Calculated properties

| compound | space group | system | experiment | theory | remark | result |
|---|---|---|---|---|---|---|
| GaCr2AuO4 | C2/m, monoclinic | Rh replacing Cr, ε_biaxial = -1%, strain plane (001) in the ordered-cell basis, Rh doping level 25% | - | optB88-vdW | not the ground state | mean density of states in a window of roughly ±0.4 eV centred on EF 0.182 states/eV per atom; spin polarization around the Fermi energy 21.78 %; total spin moment per cell 8.67 μ_B; maximum spin magnetic moment on a single atom 2.626 μ_B |
| Ag | Fm-3m | (001) surface, 12.0 Å film | Ag (Fm-3m): mean surface energy 1.14 J/m² (crystal-vapor) | PET-OMAD-S (machine-learned potential) | - | surface energy γ 1.2 J m-2 |
| (010)-oriented Sb4Te3Se3 surface | Cm, monoclinic | 6.2-Å-thick slab | - | LDA | - | surface energy γ 0.5 J m-2 |
| TaTiCN | R3m, rhombohedral | vanadium replacing Ti, 1 of 13 replaced | - | r2SCAN | - | energy of substitution 1.4 eV |